DFT results

According to r²SCAN, Na2PdC2 in P-3m1 has a dimensionless Fröhlich parameter α (electrons) of 0.75, an Eb of the large electron polaron of 18.5 meV, a mean LO-phonon energy ELO of 24 meV, an ε∞ (polaron model input) of 6.54 and a static dielectric constant ε0 in the Fröhlich polaron model of 10.6.

According to r²SCAN, ScAu2 intermetallic in #139 has an electron-phonon resistivity at 300 K along the direction of highest conductivity of 9.61 uOhm cm.